Simulation summary

crystal & space group & theory & formation energy per atom [eV/atom] \\
\hline
Mg₂RuRhNi₄C₂ & I4/mmm & PET-OMat-S (machine-learned potential) & -0.18 \\